Calculated properties

r2SCAN-D4//rev-vdW-DF2 predicts that gaseous ZnC10H23NO in the saturated vapor over solid Zn2(C8H18NO)2(Et)2 (C8H18NO has SMILES CC(CC(C)(C)[O-])N(C)C) (P-1 molecular crystal with 1 formula unit in the primitive unit cell) (remark: the same calculation in rev-vdW-DF2 missed its lab check on differences between like compounds; melting and decomposition are ignored; this method overstates metal-organics' vapor pressures, on average over tenfold) has a gas-phase mole fraction at the 1 Torr saturation temperature of 8.8e-05.